Simulation summary

1. Fe$_{3}$GeAl$_{2}$ (space group P4/mmm, #123): PET-OMat-S (machine-learned potential) ΔH$_{f}$ -0.24 eV per atom
2. B3P2Sb (space group P-4m2): vdW-DF3-opt1 ΔH$_{f}$ -0.05 eV per atom
3. Sr2Ir2AlSi (space group P4mm): DFT (LDA) ΔH$_{f}$ -0.66 eV per atom
4. Au$_{6}$Cu (space group P4/mmm, #123): r2SCAN+rVV10 ΔH$_{f}$ 0.07 eV per atom